Calculated properties

Crystal & Space group & Case & Theory & Remark & Highest Γ-point phonon frequency [1/cm] \\
\hline
rock-salt BaTe & Fm-3m, No. 225 & +1.5% biaxial strain in the (001) plane & DFT (r2SCAN) & without LO-TO splitting & 98 \\